First-principles data

Q: What does r2SCAN give for SnPbCd2SeTe3 [Pm]?
A: The formation energy from the elements is -0.45 eV/atom.

Q: What does HSE06 give for tetragonal Y₂CuAl [#123]?
A: The theoretical bandgap is 0.00 eV.

Task: estimate the r2SCAN result for orthorhombic Al₂Ga₃BP₆ [#25].
Answer: volume 18.8 Å³/atom

Task: estimate the BEEF-vdW result for monoclinic Ba₆CoNi₂Ge₃ [#8].
Answer: density of electronic states g(E) within roughly 0.4 eV on either side of the Fermi level 0.906 states/eV per atom and spin polarisation in the vicinity of the Fermi level -14.52 %

Q: What does r2SCAN give for tetragonal Hg₂STe [#122]?
A: The crystallographic density Dx is 7.627 g cm⁻³, the mean NN distance is 2.652 angstrom, the a is 6.256 angstrom, the unit-cell edge length c is 12.48 angstrom and the mean Hg-site bond distance (CN = 4) is 2.712 angstrom.

Q: What does r2SCAN+SOC give for tetragonal BaNiPF [#129]?
A: The density of electronic states g(E) within roughly 0.2 eV on either side of the Fermi level is 0.376 states/eV per atom.

Q: What does PET-OMAD-S+D3(BJ) (machine-learned potential) give for cubic Ba₂AlTaO₆ [#225] (+1% uniaxial deformation along [001])?
A: The average κL at room temperature is 9.441 W/m·K, the κL (⊥ c, 300 K) is 9.617 W/m·K, the κL,c(300 K) is 9.086 W/m·K and the mean κ_lat of the monoisotopic crystal at room temperature is 9.482 W/m·K.

Task: estimate the RPA@PBEsol result for cubic ScNi₂Pb [#225] (remark: doubtful: it includes the strain energy of another functional's geometry).
Answer: formation energy from the elements -0.34 eV/atom